Calculated properties

Compound & Space group & System & Functional & Remark & Result \\
\hline
ZnSiN$_{2}$ & R3m & -0.8% biaxial strain in the (0001) plane & PET-MAD-S 1.6+D3(BJ) (machine-learned potential) & - & volume 10.2 Å³/atom \\
ordered AlSe$_{0.5}$S$_{0.5}$ & Cm & - & DFT (LDA) & doubtful & mean electron effective mass 0.44 m_e \\